Simulation summary

formula, space group, case, functional, remark, top optical phonon [cm-1]
BiSbTe3, -, sheet, MACE-MPA-0 (machine-learned potential), without LO-TO splitting, 174
CeYCo6B4, "P6/mmm, no. 191", -, PET-OMat-S (machine-learned potential), without LO-TO splitting, 666
Ba3ZrSn2O9, "P-3m1, no. 164", -, PBEsol, without LO-TO splitting, 770
GaAlAsSb, "R3m, no. 160", +1.5% shear strain between [1-100] and [11-20], PBEsol, without LO-TO splitting, 325